1. hexagonal gallium monoarsenide (P6₃mc), slip by 1/3[11̄00] on the (0001) plane, glide-type plane, not shuffle: r2SCAN (remark: not checked against measurements) γus (normal relaxation only) 1305 mJ/m², fraction of the full slip at which the generalized stacking fault energy peaks, relaxed only along the normal 0.5, ideal shear strength (atoms relaxed only normal to the slip plane) 18.69 GPa, generalized stacking fault energy (GSFE) at the end of the slip path, relaxed only normal to the fault plane -37.2 mJ/m²
2. cubic carborundum (F4̄3m), slip by 1/2[11̄0] on the (111) plane, shuffle set, p = 10×10²⁰ cm⁻³: r2SCAN (remark: not checked against measurements) unstable stacking fault energy γ_usf with in-plane relaxation also allowed 3723 mJ/m², position of the unstable stacking fault as a fraction of the slip vector (normal and lateral relaxation) 0.5
3. PbS (Fm-3m), slip by 1/2[110] on (001), between atomic planes 2.99 Å apart: LDA on r²SCAN geometries (remark: not checked against measurements) γus (normal relaxation only) 329 mJ/m²
4. CuAu (P4/mmm), slip by 1/2[10-1] on (111): r2SCAN (remark: not checked against measurements) unstable stacking fault energy γ_usf with in-plane relaxation also allowed 204 mJ/m², position of the unstable stacking fault as a fraction of the slip vector (normal and lateral relaxation) 0.65
5. cubic gallium monophosphide (F4̄3m), slip by 1/2[11̄0] on the (111) plane, shuffle set, p = 10×10²⁰ cm⁻³: LDA on r²SCAN geometries (remark: not checked against measurements) unstable stacking fault energy γ_usf with in-plane relaxation also allowed 1279 mJ/m²
6. cubic zinc monoselenide (F4̄3m), slip by 1/6[112̄] on the (111) plane, glide set, biaxially stretched by 2% parallel to the slip plane: HSE06 on r²SCAN geometries (remark: not checked against measurements) γus (normal relaxation only) 636 mJ/m², generalized stacking fault energy (GSFE) at the end of the slip path, relaxed only normal to the fault plane 15.2 mJ/m²
7. cubic carbon (Fd3̄m), slip by 1/2[11̄0] on the (111) plane, on the shuffle plane: PBEsol on r²SCAN geometries (remark: not checked against measurements) γus (normal relaxation only) 9700 mJ/m²
8. ZnS (P63mc), slip by 1/3[-12-10] on (10-10), between atomic planes 2.20 Å apart: r2SCAN (remark: not checked against measurements) unstable stacking fault energy γ_usf with in-plane relaxation also allowed 799 mJ/m², position of the unstable stacking fault as a fraction of the slip vector (normal and lateral relaxation) 0.5
9. hexagonal cadmium(II) sulfide (P6₃mc), slip by 1/3[11̄00] on the (0001) plane, glide set, biaxially stretched by 2% parallel to the slip plane: PBEsol on r²SCAN geometries (remark: not checked against measurements) γus (normal relaxation only) 596 mJ/m², generalized stacking fault energy (GSFE) at the end of the slip path, relaxed only normal to the fault plane 16.9 mJ/m²
10. hexagonal AuSn (P6₃/mmc), slip by 1/3[21̄1̄0] on the (011̄2) plane, glide plane in the 1.50 Å interlayer gap: RPBE on r²SCAN geometries (remark: not checked against measurements) γus (normal relaxation only) 425 mJ/m²
11. hexagonal beryllium monoxide (P6₃mc), slip by 1/3[1̄21̄0] on the (101̄0) plane, 1.54 Å between the planes across the cut, both in-plane directions elongated by 2%: PBEsol on r²SCAN geometries (remark: not checked against measurements) γus (normal relaxation only) 2643 mJ/m²
12. cubic nickel monoaluminide (Pm3̄m), slip on (110) with slip vector [001], biaxially stretched by 2% in the plane: PBEsol on r²SCAN geometries (remark: not checked against measurements) γus (normal relaxation only) 1333 mJ/m²
13. AlSb (F-43m), slip by 1/6[11-2] on (111), in the glide set, under 2% tensile biaxial strain in the plane: LDA on r²SCAN geometries (remark: not checked against measurements) γus (normal relaxation only) 1050 mJ/m², generalized stacking fault energy (GSFE) at the end of the slip path, relaxed only normal to the fault plane 33.3 mJ/m²
14. cubic gallium mononitride (F4̄3m), slip by 1/2[11̄0] on the (111) plane, on the shuffle plane: r2SCAN (remark: not checked against measurements) γus (normal relaxation only) 2528 mJ/m², fraction of the full slip at which the generalized stacking fault energy peaks, relaxed only along the normal 0.5, ideal shear strength (atoms relaxed only normal to the slip plane) 26.05 GPa
15. AlN (P63mc), slip by [0001] on (10-10), between atomic planes 1.79 Å apart: PBEsol on r²SCAN geometries (remark: not checked against measurements; a relaxation didn't converge; the crystal came apart on this path, so it's no barrier to slip) γus (normal relaxation only) 5184 mJ/m²
16. ZnO (P63mc), slip by 1/3[1-100] on (0001), in the glide set, under 2% tensile biaxial strain in the plane: HSE06 on r²SCAN geometries (remark: not checked against measurements) γus (normal relaxation only) 942 mJ/m², generalized stacking fault energy (GSFE) at the end of the slip path, relaxed only normal to the fault plane 117 mJ/m²
17. cubic elemental ruthenium (Fm3̄m), slip by 1/6[112̄] on the (111) plane: RPBE on r²SCAN geometries (remark: not checked against measurements) γus (normal relaxation only) 509 mJ/m², generalized stacking fault energy (GSFE) at the end of the slip path, relaxed only normal to the fault plane -534 mJ/m²
18. tetragonal titanium trialuminide (I4/mmm), slip on (010) with slip vector [100], glide plane in the 1.91 Å interlayer gap: LDA on r²SCAN geometries (remark: not checked against measurements) γus (normal relaxation only) 2303 mJ/m²
19. cubic indium monophosphide (F4̄3m), slip by 1/6[112̄] on the (111) plane, twinning GSFE path, glide set, starting from a crystal with an intrinsic stacking fault on the adjacent plane: LDA on r²SCAN geometries (remark: not checked against measurements) unstable SFE with respect to the perfect crystal, out-of-plane relaxation only 1176 mJ/m², GSFE at full slip relative to the perfect crystal, out-of-plane relaxation only 23.7 mJ/m²
20. Ge (P63/mmc), slip by 1/3[-1-123] on (11-22), between atomic planes 1.28 Å apart: HSE06 on r²SCAN geometries (remark: not checked against measurements; the cell has little or no gap) γus (normal relaxation only) 2029 mJ/m²
21. cubic cobalt disilicide (Fm3̄m), slip on (001) with slip vector [100], cut at d = 1.29 Å, normal strain ε⊥ = −3% (tension positive), with the work term of the constant normal stress included: LDA on r²SCAN geometries (remark: not checked against measurements) γus (normal relaxation only) 2339 mJ/m²
22. cubic cadmium(II) selenide (F4̄3m), slip by 1/2[110] on the (001) plane, glide plane in the 1.53 Å interlayer gap: HSE06 on r²SCAN geometries (remark: not checked against measurements) γus (normal relaxation only) 1166 mJ/m²
23. cubic palladium (Fm3̄m), slip by 1/6[112̄] on the (111) plane, biaxially stretched by 2% in the plane: RPBE on r²SCAN geometries (remark: not checked against measurements) γus (normal relaxation only) 221 mJ/m², generalized stacking fault energy (GSFE) at the end of the slip path, relaxed only normal to the fault plane 141 mJ/m²
24. cubic nickel disilicide (Fm3̄m), slip by 1/2[11̄0] on the (111) plane, cut at d = 1.55 Å, normal strain ε⊥ = −3% (tension positive), with the work term of the constant normal stress included: LDA on r²SCAN geometries (remark: not checked against measurements) γus (normal relaxation only) 1513 mJ/m²
25. hexagonal titanium (P6₃/mmc), slip by 1/3[1̄1̄23] on the (112̄2) plane: r2SCAN (remark: not checked against measurements; this method probably overstates the magnetism) unstable stacking fault energy γ_usf with in-plane relaxation also allowed 875 mJ/m², position of the unstable stacking fault as a fraction of the slip vector (normal and lateral relaxation) 0.69
26. cubic boron monoarsenide (F4̄3m), slip by 1/6[112̄] on the (111) plane, glide set, biaxially stretched by 2% parallel to the slip plane: PBEsol on r²SCAN geometries (remark: not checked against measurements) γus (normal relaxation only) 2189 mJ/m², generalized stacking fault energy (GSFE) at the end of the slip path, relaxed only normal to the fault plane 74.3 mJ/m²
27. cubic elemental silicon (Fd3̄m), slip by 1/6[112̄] on the (111) plane, glide set, εzz = −3% with z normal to the slip plane, energies as enthalpies at the resulting constant σzz: r2SCAN (remark: not checked against measurements) γus (normal relaxation only) 2063 mJ/m², fraction of the full slip at which the generalized stacking fault energy peaks, relaxed only along the normal 0.5, ideal shear strength (atoms relaxed only normal to the slip plane) 30.80 GPa, generalized stacking fault energy (GSFE) at the end of the slip path, relaxed only normal to the fault plane 86.5 mJ/m²
28. cubic trinickel silicide (Pm3̄m), slip by 1/6[112̄] on the (111) plane, glide plane in the 2.00 Å interlayer gap: PBEsol on r²SCAN geometries (remark: not checked against measurements; the energy rises all the way to the end) γus (normal relaxation only) 693 mJ/m²
29. ZnTe (F-43m), slip by 1/2[1-10] on (111), in the glide set: PBEsol on r²SCAN geometries (remark: not checked against measurements) unstable stacking fault energy γ_usf with in-plane relaxation also allowed 661 mJ/m²
30. orthorhombic palladium monosilicide (Pnma), slip on (010) with slip vector [001], interplanar spacing at the slip plane 1.72 Å, lattice parameters b < a < c: RPBE on r²SCAN geometries (remark: not checked against measurements) γus (normal relaxation only) 1127 mJ/m²
31. cubic NiGa (Pm3̄m), slip by 1/2[11̄1] on the (110) plane: PBEsol on r²SCAN geometries (remark: not checked against measurements; the energy rises all the way to the end) γus (normal relaxation only) 521 mJ/m²
32. hexagonal osmium (P6₃/mmc), slip by 1/3[1̄21̄0] on the (101̄0) plane, biaxially stretched by 2% in the plane: r2SCAN (remark: not checked against measurements; the true top may lie between two points) unstable stacking fault energy γ_usf with in-plane relaxation also allowed 1575 mJ/m², position of the unstable stacking fault as a fraction of the slip vector (normal and lateral relaxation) 0.32